Computed values

## D023 ZrAl$_3$ in No. 139
rev-vdW-DF2 results
remark: not checked against measurements
free energy of formation at 200 °C from harmonic phonons: -0.466 eV atom⁻¹
free energy of formation at 300 °C from harmonic phonons: -0.459 eV atom⁻¹
free energy of formation at 400 °C from harmonic phonons: -0.453 eV atom⁻¹

## N dopant at the O site of amorphous In-Zn-O with cation ratio In:Zn = 1:5, on a fourfold O site with Zn (2.00, 2.11 Å) and In (2.15, 2.21 Å) neighbors in the pristine host, Fermi energy at the conduction band edge, with respect to ½N$_2$ and ½O$_2$
HSE06 (relaxed in HSE06) results
remark: a learned potential made the glass; not checked against measurements, and a related check on crystals missed; one site in one model
energy of formation for charge state +1: 4.98 eV
energy of formation for charge state 0: 4.72 eV
energy of formation for charge state -1: 4.20 eV

## In-Ga-Zn oxide (amorphous, 2:1:2 metal atomic ratio), Ga atom (bonded to 4 O; 2.83 Å from the defect) at an O vacancy (charge +2; the missing O was bonded to 2 Ga and 1 Zn; nearest metals Zn at 2.1 Å, Ga at 2.3 Å, Ga at 2.8 Å, Zn at 3.1 Å and In at 3.1 Å)
DFT-r2SCAN results
remark: such values missed their lab check; a learned potential made the glass
NQCC C_Q for Ga-71: 28.2 MHz
electric field gradient asymmetry parameter: 0.01

## H-terminated AlN(0001), reaction GaCH3(g) + H* → GaH(CH3)* (insertion in a surface bond) at a surface Al atom, H-covered to 0.75 monolayer, 1.00 nm² periodic surface cell
rev-vdW-DF2//r2SCAN+rVV10 results
remark: not checked against measurements; other bonds change too; the saddle may be that of another motion
reverse activation barrier E$_a$(rev): 1.31 eV

## gas-phase dissociation MgCl(OMe) → Mg(OMe) + Cl
B2GP-PLYP-D3(BJ)//ωB97X-D3(BJ) results
remark: not checked against measurements
bond dissociation energy at 0 K: 4.72 eV

## unsupported (010) nanosheet comprising 6 cationic layers of antipolar Pbca-HfO$_2$, indices based on a 10.0 × 5.2 × 5.0 Å unit cell, +1.5% in-plane biaxial strain, no adsorbates
r2SCAN+rVV10 results
remark: not checked against measurements
effective coordination number (ECoN) of cation layer 1, counted from the surface (average of the two surfaces): 5.0
effective coordination number (ECoN) of cation layer 2, counted from the surface (average of the two surfaces): 6.5
effective coordination number (ECoN) of cation layer 3, counted from the surface (average of the two surfaces): 6.7

## clean (111) surface of copper, bis(cyclopentadienyl)cobalt adsorbed on a full inhibitor layer of acetylacetone (enol) (bound by Hacac → C5H7O2* + ½ H2; 2.7 per nm²), less one molecule per cell,, A = 1.48 nm² per cell
transition-state theory on optB88-vdW//r2SCAN+rVV10 results
remark: not checked against measurements; with estimated vibrations
Arrhenius desorption activation energy of the intact molecule at 250 °C: 1.13 eV
log10(k$_{des}$/s⁻¹) for molecular desorption at 150 °C: 3.0
log10(k$_{des}$/s⁻¹) for molecular desorption at 250 °C: 5.6
log10(k$_{des}$/s⁻¹) for molecular desorption at 350 °C: 7.3

## corundum-type Ga$_2$O$_3$, $\mathrm{Na_{Ga}}$, chemical potentials referenced to the elemental phases
r2SCAN with HSE06 band edges results
remark: not checked against measurements
E$_{form}$ (E$_F$ at midgap): 3.69 eV
stable charge state q at midgap E$_F$: -2 e

## layered hexagonal (held flat) AlN with B on 16.7% of the cation sites, clamped to the wurtzite phase's (0001) plane at -1% biaxial strain, one quasi-random Al40B8N48 cell
DFT-r2SCAN results
remark: not checked against measurements
total energy relative to the wurtzite-structure film: 394.1 meV per formula unit

## pristine tungsten (110) substrate, C atom (bonded to 2 C and N, and to W of the surface) of intact adsorbed aniline, at a coverage of 0.88/nm²
r2SCAN on r2SCAN+rVV10 geometries results
ground-state q$_{Bader}$(C): 0.07 e
C Bader charge (core-hole state, incl. hole charge): -0.88 e
number of electrons gained by the adsorbate on core-hole formation from Bader analysis, which overestimates the charge transfer: 0.87

## SiO$_2$ with an amorphous structure, reaction Si-O + CH3OH → Si-OCH3 + H-O of one molecule with one Si-O bond, at a typical Si–O–Si linkage of 142°, breaking bond 1.62 Å, target Si bonded to 4 O, leaving O to 2 Si
r2SCAN on r2SCAN+rVV10 geometries results
remark: not checked against measurements; a learned potential made the glass
initial-state energy (molecule next to the bond) referenced to the free gas and the bare glass: -0.20 eV

## BaTiO$_3$ perovskite, epitaxial (110) film, 0% in-plane biaxial strain, R3m symmetry, axes a$_{pc}$ ≤ b$_{pc}$
PBEsol on r2SCAN+rVV10 geometries results
remark: this method missed its lab check
electronic dielectric constant along a: 5.90
ε^∞_bb: 5.90
cc component of the high-frequency dielectric tensor ε$_∞$: 5.91